CuCd2InS4 (Cm, no. 8) by r2SCAN (remark: doubtful: the gap is so narrow that the bands may be inverted) -> conduction-band effective mass 0.09 mₑ
C8H2I4O4 (C2/m, no. 12), at 4.5 GPa by HSE06+D3 -> conduction-band effective mass 0.97 mₑ
elpasolite Cs2KGaF6, +1% strain applied along the [001] axis by PBEsol -> conduction-band effective mass 0.48 mₑ
C28H24N2O4Te4 (P-1, no. 2) by rVV10 -> conduction-band effective mass 0.71 mₑ
Pb4ZnS5 (I4, no. 79), lattice parameters set to Pb4CdS5 values by WC -> conduction-band effective mass 0.27 mₑ
InB6As7 (R3, no. 146) by WC -> conduction-band effective mass 0.33 mₑ
titanium nitride bromide (R-3m, no. 166), (0001)-plane biaxial strain: -0.75% by LDA -> conduction-band effective mass 1.32 mₑ
NaCP (Cm, no. 8), at 0.5 GPa by optPBE-vdW -> conduction-band effective mass 0.69 mₑ
C10H2Cl2O2S2 (C2/c, no. 15) by rVV10 (remark: doubtful) -> conduction-band effective mass 3.64 mₑ
CaBiSe2Br (C2/m, no. 12), under biaxial strain of +1.5% in the (001) plane, other dimensions fixed by PBEsol -> conduction-band effective mass 0.26 mₑ
RbCuAg2Se2 (C2/m, no. 12) by HISS+SOC -> conduction-band effective mass 0.42 mₑ
MgCd2HgS4 (I-42m), +1.6% uniaxial strain along [100], other dimensions held by r2SCAN -> conduction-band effective mass 0.18 mₑ